{"formula": "GdGaAl3", "sg": "I4mm", "xc": "HSE06", "cell volume per atom [A^3/atom]": 19.7}
{"formula": "Ba₄PbO₅", "sg": "I4, tetragonal", "xc": "r²SCAN", "lowest zone-center optical phonon frequency (negative if imaginary) [1/cm]": -65.64, "orientationally averaged electronic relative permittivity ε_r,∞": 4.511, "long-wavelength index of refraction (isotropic average)": 2.124, "n_e − n_o": -0.059}
{"formula": "In3Al2Sb2As3", "sg": "R3m", "xc": "HSE06", "formation enthalpy [eV per atom]": -0.32}
{"formula": "NbMoSe2Te2", "sg": "P3m1", "xc": "BEEF-vdW", "calculated electronic band gap [eV]": 0.00}